Calculated properties

Task: estimate the r2SCAN+rVV10 result for a zirconium disilicide (010)/hexagonal gallium nitride (10-10) stack.
Answer: shortest distance across 1.82 Å and interface dipole 1.37 eV

Q: What does r2SCAN+rVV10 give for a palladium silicide (10-10)/tetragonal barium titanate (110) stack?
A: The shortest distance across is 1.67 Å and the interface dipole is 1.08 eV.

Task: estimate the r2SCAN+rVV10 result for a LiZn(100)/indium antimonide (100) stack.
Answer: shortest distance across 2.63 Å and interface dipole -0.91 eV

Q: What does r2SCAN+rVV10 give for a Pt2B(0001)/gallium arsenide (111)B stack?
A: The shortest distance across is 2.46 Å and the interface dipole is -0.13 eV.

Q: What does r2SCAN+rVV10 give for a radium(100)/Ba4As2O(001) stack?
A: The shortest distance across is 3.32 Å and the interface dipole is 0.59 eV.

Task: estimate the r2SCAN+rVV10 result for a cobalt disilicide (111)/zinc selenide (110) stack.
Answer: shortest distance across 2.35 Å and interface dipole 0.65 eV

Task: estimate the r2SCAN+rVV10 result for a BaNb4O6(001)/magnesium fluoride (100) stack.
Answer: shortest distance across 1.99 Å and interface dipole -2.71 eV

Task: estimate the r2SCAN+rVV10 result for a SrPd5(0001)/titanium disulfide (0001) stack.
Answer: shortest distance across 2.35 Å and interface dipole -1.88 eV

Task: estimate the r2SCAN+rVV10 result for a K2HgO2(001)/copper vanadium selenide (100) stack.
Answer: shortest distance across 1.84 Å

Q: What does r2SCAN+rVV10 give for a FeNi3(110)/lanthanum yttrium oxide (001) stack?
A: The shortest distance across is 1.94 Å and the interface dipole is 1.79 eV.

Q: What does r2SCAN+rVV10 give for a PtCoO2(0001)/calcium uranate (01-12) stack?
A: The shortest distance across is 1.99 Å and the interface dipole is 0.76 eV.

Task: estimate the r2SCAN+rVV10 result for Pm-3m Ti3AlC(100) on F-43m BP(110).
Answer: shortest distance across 1.68 Å and interface dipole -0.96 eV

Task: estimate the r2SCAN+rVV10 result for a Ru2Si(010)/magnesium scandium sulfide (110) stack.
Answer: shortest distance across 2.29 Å and interface dipole 0.44 eV

Q: What does r2SCAN+rVV10 give for a nickel monoaluminide (111)/Mg4Nb2O9(0001) stack?
A: The shortest distance across is 1.95 Å and the interface dipole is 2.52 eV.

Task: estimate the r2SCAN+rVV10 result for a palladium diarsenide (110)/ScAlN2(010) [wurtzite (10-10)] stack.
Answer: shortest distance across 1.88 Å and interface dipole 2.73 eV

Task: estimate the r2SCAN+rVV10 result for a Ba3SnO(111)/indium monoselenide (0001) (P6_3/mmc) stack.
Answer: shortest distance across 2.59 Å and interface dipole -2.24 eV